Simulation summary

* tetragonal TiCu2Sn in P4/mmm, No. 123: r2SCAN+rVV10 E_form -0.14 eV per atom